DFT results

Task: estimate the PBEsol result for the band of the rock of CH2 bonded to C and N (mixed with the rock of CH3 bonded to C; the lower in wavenumber of 2 such; 3 modes per cell) at the reacting site before the step O-H* + O-Hf(NEtMe)3* → (O)2Hf(NEtMe)2* + HNEtMe (earlier: Hf(NEtMe)4 binds at O-H and loses NEtMe as HNEtMe) on SiO2 (amorphous, surface OH: 4.1 nm⁻²) (1.5 nm² cell) (remark: not checked against measurements; one small patch, and a learned potential made the glass).
Answer: out-of-plane IR intensity per cell 1.4 km/mol

Q: What does r2SCAN+rVV10 give for the band of the Si-H stretch of SiH bonded to Ge and two Si (one mode per cell) at the reacting site before the step Si2H6(g) → Si2H5* + H* (at two bonded surface atoms (bare Ge and bare Ge)) on Si(110) surface with all other sites capped by H (1.3 nm² cell) (remark: not checked against measurements; this method's intensities are noisy on Si and Ge, and weak ones by twofold or more)?
A: The out-of-plane IR intensity per cell is 10 km/mol.

Q: What does rev-vdW-DF2 give for the band of the Si-N stretch of NH bonded to Hf and Si (mixed with the motion of the slab's own bonds; one mode per cell) at the reacting site after the step N-H* + Hf(MeCp)2Me(OMe) → N-Hf(MeCp)2(OMe)* + CH4 on (0001) surface of β-Si3N4 bearing 6.0 NH2 and 6.0 NH per square nanometer (1.5 nm² cell) (remark: not checked against measurements; the product may have lower forms)?
A: The out-of-plane IR intensity per cell is 83 km/mol.